HSE06 hybrid DFT gives KNaPH (P3m1, No. 156) an E_form of -0.36 eV/atom.

PBEsol+D3(BJ) gives ordered BaMgTe0.5Se1.5 (Pm, No. 6) an E_form of -1.50 eV/atom.